* RuRh3Ga4 intermetallic (P4/mmm, no. 123): PET-OMAD-S (machine-learned potential) K_0 192 GPa
* LiSe3S5 (P1, no. 1): r2SCAN+D3(BJ) K_0 23 GPa
* Nb3Au intermetallic (P4/mmm, no. 123): PET-OMAD-S (machine-learned potential) K_0 169 GPa
* francium thallium indium iodide Fr2TlInI6 (Fm-3m, no. 225): PBEsol+D3(BJ)-ATM+SOC K_0 19 GPa
* Pt4NbW3 intermetallic (I4/mmm, no. 139): GGA-PBEsol K_0 307 GPa
* ordered BaMg0.5Cd0.5ZnAu2 (C222, no. 21): GGA-PBEsol K_0 61 GPa
* Ga3BP4 (R3m, no. 160): GGA-PBEsol K_0 96 GPa
* vanadium cobalt silicide VCoSi (P-62m, no. 189): GGA-PBEsol K_0 228 GPa
* BaSiP2O8 (C2/m): MACE-MPA-0 (machine-learned potential) K_0 80 GPa
* Ga2Al5P4As3 (R3m, no. 160): PET-OMat-S (machine-learned potential) K_0 73 GPa
* TiIrZnAl (F-43m): GGA-PBEsol K_0 184 GPa
* ruthenium palladium silicide Ru5PdSi4 (P4/mmm, no. 123): SevenNet-l3i5 (machine-learned potential) K_0 251 GPa
* Zr2HfC2N (P-3m1, no. 164): PET-OMAD-S (machine-learned potential) K_0 230 GPa
* lanthanum zinc silicide LaZnSi (P63/mmc, no. 194): GGA-PBEsol K_0 84 GPa
* Tl3SO4F (P-43m, no. 215): SevenNet-l3i5 (machine-learned potential) K_0 28 GPa
* Mg3BeS2Se2 (R3m): GGA-PBEsol K_0 57 GPa